Computed values

| Compound | Method | Remark | Reaction energy at infinite separation of the adsorbed species [eV] |
|---|---|---|---|
| loss of H from the side group of cyclo[C(C(C)(CH3))CHCC(C)CHCH]* to the surface, giving cyclo[C(C(C)(CH2))CHCC(C)CHCH]* + H*, on Ru(10-11) | RPBE//rev-vdW-DF2 | not checked against measurements | 0.34 |